Calculated properties

the second transition state in the aqueous cleavage of the Zn-O bond of Zn(OH)(H2O)2-OZn(OH)(H2O)2 (a cluster model of an oxide of In, Ga, Zn or Sn, such as IGZO or ITO) by two HF, 3 further explicit waters, etchant at 1 mol/L, its parts already together, a path on which the metal first binds the new group; at this point: Zn-F forms | ωB97M-V/SMD//B3LYP-D4 | Wiberg bond index of the Zn–O bond to the leaving group: 0.17 | IAO-derived charge of the zinc center: 1.56 e | IAO partial charge of the leaving oxygen atom: -1.08 e | Wiberg bond order of the Zn–F bond being formed: 0.04